Calculated properties

| formula | theory | remark | ΔE_max of the proposed path vs. adsorbed reactant [eV] |
|---|---|---|---|
| loss of cyclopentadienyl from Al(CH₃CH(CH₂)CH₃)2(Cp)* to give Al(CH₃CH(CH₂)CH₃)2* and (Cp)* on the Al termination of RuAl(100) | rev-vdW-DF2 | this method missed its lab check; an adsorbate's ring lies on the surface, and has nearly left its metal; no saddle, and the path may rise further | 0.11 |